Ti2FeIr (space group Fm-3m), (110) surface, 8.5 Å film; PBEsol; calculated bandgap energy 0.00 eV
W4CoCuAl10 (space group P4/mmm), Re substituting for W (next to 8 Al and 4 Cu), 25% Re; PBEsol; DOS within ~0.4 eV of E_F 0.423 states/eV per atom; electron spin polarization in an energy window around E_F -21.83 %; total spin moment m_s of the cell 1.707 Bohr magnetons; largest atomic spin magnetic moment 1.127 Bohr magnetons
orthorhombic Ga2AlN2As (space group #44); PBEsol (remark: without LO-TO splitting); highest-frequency Γ mode without LO–TO splitting 590 cm^-1
Mo2V2S5Se3 (space group Pm), neutral Se-on-Mo antisite (next to 6 S), 24-atom cell, from the pure elements; vdW-DF2 (remark: doubtful: it includes the strain energy of another functional's geometry); formation energy E_f 5.90 eV
YbMgGe (space group Pnma); OFR2; DOS within ~0.4 eV of E_F 0.120 states/eV per atom
tetragonal CrAu12In3 (space group #123), neutral vacant Au site (site 4 of 5), 32-atom host supercell; r²SCAN+rVV10; DOS within ~0.4 eV of E_F 0.352 states/eV per atom; electron spin polarization in an energy window around E_F 2.30 %; total spin moment m_s of the cell 8.986 Bohr magnetons; largest atomic spin magnetic moment 4.025 Bohr magnetons
TiIrAu, (100) film, ~13 Å thick, indexed on the ordered crystal's axes; PBEsol; lattice parameter along the a axis 2.901 Å; unit-cell parameter b 7.355 Å; mean NN distance 2.634 Å; out-of-plane distance between the outermost atoms 11.61 Å
(11-20)-oriented rhombohedral CoNiCu2 surface (space group #166), film thickness 3.7 Å; r2SCAN; total magnetic moment per atom 0.63 μ_B/atom
tetragonal Ti2IrSi2 (space group #127); r2SCAN; DOS within ~0.2 eV of E_F 0.470 states/eV per atom
PdCo2NiGe2 (space group P3m1), Pt substituting for Ni, 1 in 6; r2SCAN (remark: doubtful: the cells may differ in a second way, such as a distortion that only some of them made, so their differences needn't come from the stated change); DOS within ~0.4 eV of E_F 0.488 states/eV per atom; electron spin polarization in an energy window around E_F -31.72 %; total spin moment m_s of the cell 16.35 Bohr magnetons; largest atomic spin magnetic moment 1.692 Bohr magnetons
AuCu (space group Pm-3m), (110) surface, 4.3 Å film; MACE-MPA-0 (machine-learned potential); surface energy γ 0.89 J m⁻²
LaPTe, (010) film, approximately 8 Å thick, indexed in the ordered unit cell, with S on the outermost Te sites; HISS+SOC; calculated bandgap energy 0.41 eV